Computed values

HSE06 on r²SCAN geometries run on amorphous InGaZnO4 of low density (5.24 g/cm³), O atom (bonded to 1 In, 1 Ga and 1 Zn; 3.62 Å from the defect) at an O vacancy holding two H (charge 0; as two H on metals; the missing O was bonded to 2 In and 2 Zn; nearest metals Zn at 2.1 Å, In at 2.2 Å, Zn at 2.6 Å, In at 3.2 Å and Ga at 3.4 Å) (remark: such values missed their lab check; a learned potential made the glass; includes a lasting rearrangement of the glass) finished: quadrupole coupling C_Q of ¹⁷O = 5.97 MHz